DFT results

Calculations on the reaction Ru(EtCp)(NC4H4) → Ru(EtCp)* + NC4H4* (Ru(EtCp)(NC4H4) = (ethylcyclopentadienyl)(pyrrolyl)ruthenium) on TiN (100), bare (1.16 nm² of surface per supercell) with rev-vdW-DF2//r2SCAN+rVV10 (remark: not checked against measurements) yield a reaction energy (from the separated reactants to the adsorbed products, with the surface annealed) of -2.20 eV.

With rev-vdW-DF2//r2SCAN+rVV10, we obtain for the reaction [C5H4N]* + MoF6 → F* + [C5H4N]MoF5* at a full inhibitor layer of pyridine (bound by pyridine → C5H4N* + ½ H2; 4.6 per nm²) on bare molybdenum(110) (1.54 nm² of surface per supercell) (remark: not checked against measurements) a reaction energy (from the separated reactants to the adsorbed products) of -1.04 eV.